Simulation summary

[r²SCAN+rVV10] Ca8SrSb6 [#148], (11-23) surface plane, top layer 3 Ca, then 3 Sb, from the bulk band edges: ionization potential (IP) = 3.23 eV
[r²SCAN+rVV10 with HSE06 band edges] Si2Se [Cmcm], N on Se's site, in the growth that favours it most: defect formation energy of the 0 charge state for E_F at the valence band edge = 2.67 eV, defect formation energy of the -1 charge state for E_F at the valence band edge = 2.72 eV
[r2SCAN] Cu2ZrIn0.5Al0.5 [#225], disordered solid solution: enthalpy of formation = -0.33 eV per atom
[r²SCAN+rVV10] Na2Ir(OH)6 [P-1], (001) surface, ending in OH over Na: surface energy per unit area = 0.43 J/m2